First-principles data

Q: What does HSE06 give for BaAuSi2Ge in I4mm?
A: The average DOS within approximately ±0.2 eV of the Fermi level is 0.181 states/eV per atom, the G_H is 51.49 GPa, the Young's modulus E in the Hill approximation is 125.0 GPa, the elastic stiffness coefficient c11 is 147.1 GPa, the elastic stiffness coefficient c12 is 46.27 GPa and the elastic stiffness coefficient c13 is 38.24 GPa.